First-principles data

formula, functional, remark, result
SiFCH3 adsorbed on Ru(0001), RPBE//rev-vdW-DF2, the same calculation in rev-vdW-DF2 missed its lab check, "formation energy referenced to gas-phase CH4, SiH4, HF and H2 -1.62 eV"
cyclo-C(CH2CH3)CH2CHCHCHCH adsorbed on Mo(110), rev-vdW-DF2, this method missed its lab check, "E_f (vs. CH4(g), H2(g)) 5.10 eV"